First-principles data

Cs4HClBr2 in P2/m, monoclinic, neutral Br vacancy (V_Br) (site 2 of 2), 32-atom cell; HSE06; calculated largest gap near E_F: 2.812 eV; calculated E_gap (HOMO-LUMO): 0.693 eV; M_tot per cell: 1 μ_B; highest spin magnetic moment among all atomic sites: 0.018 μ_B
Sr4In2Au6Sn7Ge in I-42m, tetragonal; optPBE-vdW; calculated band gap: 0.0 eV